DFT results

HSEsol predicts that In3PAsSb (space group Cm, monoclinic) (remark: doubtful: the step to a band edge, which was taken from another method's bands, may not hold here) has a calculated electronic band gap of 0.00 eV. DFT (PBE) predicts that Co2Ge (space group Pnma, orthorhombic) has a magnetic moment per atom of 0.41 Bohr magnetons per atom. SevenNet-0 (machine-learned potential) gives NbTa3Li2K2O12 (space group R3, rhombohedral) an E_form of -2.62 eV per atom. DFT (PBEsol) gives NaLi3H4 (space group Pmmm) (-1.5% biaxial strain in the (100) plane) a calculated electronic band gap of 3.22 eV.